Within hybrid DFT (HSE06), Cd on Si's site in diamond cubic Si (space group Fd-3m) (in its lowest form at each charge) is found to have a trace of the relaxation volume tensor for q = -2, EF at the VBM of 9.8 Å³, a V_rel (q = -2, EF = CBM) of 15.5 Å³, a change in formation energy per unit tensile biaxial strain in the (001) plane for charge state -2 with the Fermi level at the valence band maximum of -76 meV/% and a strain sensitivity of the charged-state formation energy at the VBM, q = -2, uniaxial tensile stress along [110], signed per unit tensile strain of -35 meV/%.